DFT results

compound & space group & case & method & result \\
\hline
ZrCuSi2 & P4/nmm & - & r²SCAN+rVV10 & V$_{zz}$(Cu) 0.64 10²¹ V/m²; η$_{Q}$(Cu) 0.00; quadrupole resonance frequency ν$_{NQR}$ of ⁶³Cu 1.70 MHz; ⁶³Cu quadrupole coupling constant 3.41 MHz \\
CuNbTi & I4mm & element: Cu & r²SCAN+rVV10 & V$_{zz}$(Cu) -3.24 10²¹ V/m²; η$_{Q}$(Cu) 0.00; ⁶³Cu quadrupole coupling constant 17.24 MHz; quadrupole resonance frequency ν$_{NQR}$ of ⁶³Cu 8.62 MHz \\
CuO$_{6}$Y$_{3}$ & C2/m & - & r²SCAN+rVV10 & V$_{zz}$(Cu) -11.70 10²¹ V/m²; η$_{Q}$(Cu) 0.39; quadrupole resonance frequency ν$_{NQR}$ of ⁶³Cu 31.92 MHz; ⁶³Cu quadrupole coupling constant 62.25 MHz \\
BaCuP & I41md & - & r²SCAN+rVV10 & V$_{zz}$(Cu) 12.53 10²¹ V/m²; η$_{Q}$(Cu) 0.10; quadrupole resonance frequency ν$_{NQR}$ of ⁶³Cu 33.37 MHz; ⁶³Cu quadrupole coupling constant 66.63 MHz \\
Cu$_{2}$Si$_{2}$Sr & I4/mmm & - & r²SCAN+rVV10 & V$_{zz}$(Cu) -0.29 10²¹ V/m²; η$_{Q}$(Cu) 0.00; quadrupole resonance frequency ν$_{NQR}$ of ⁶³Cu 0.77 MHz; ⁶³Cu quadrupole coupling constant 1.55 MHz \\